{"formula": "La₂Pd₃TiGe₄", "sg": "#115", "case": "neutral palladium-on-germanium antisite (Pd_Ge) (site 1 of 3), 30-atom supercell", "xc": "r²SCAN", "D(E) averaged from about 0.4 eV below to about 0.4 eV above EF [states/eV per atom]": 0.496}
{"formula": "cubic Laves phase TmAl₂", "case": "yttrium incorporated on the thulium sublattice (Y_Tm), 1-in-8 replacement", "xc": "PET-OMat-S (machine-learned potential)", "substitutional energy [eV]": -0.1}
{"formula": "LaYSc₈Ni₁₀", "sg": "#139", "xc": "GGA-PBEsol", "calculated band gap [eV]": 0.0}
{"formula": "Hf2TiC3", "sg": "P-3m1", "case": "B substituting for C (site 3 of 4), 1 in 24", "xc": "PET-MAD-S 1.6 (machine-learned potential)", "substitutional energy [eV]": 1.6}
{"formula": "TiSe", "sg": "P-6m2", "case": "I substituting for Se, 1 in 18", "xc": "GGA-PBEsol", "substitutional energy [eV]": 2.2}
{"formula": "D019 WIr₃", "sg": "#194", "case": "nickel incorporated on the tungsten sublattice (Ni_W), 1-in-6 replacement", "xc": "HISS", "D(E) averaged from about 0.4 eV below to about 0.4 eV above EF [states/eV per atom]": 0.284, "spin polarization near EF [%]": 0.20, "net spin magnetic moment per cell [μ_B]": 2.006, "highest spin magnetic moment among all atomic sites [μ_B]": 1.617}
{"formula": "Ti₇PtAg₄", "sg": "#12", "xc": "PET-OMat-S (machine-learned potential)", "θD from elastic constants [K]": 263.8}
{"formula": "In3GaSe2S2", "sg": "P3m1", "case": "Sn substituting for In (site 4 of 6), 1 in 18", "xc": "DD-r2SCANH", "remark": "doubtful", "net spin magnetic moment per cell [μ_B]": 1}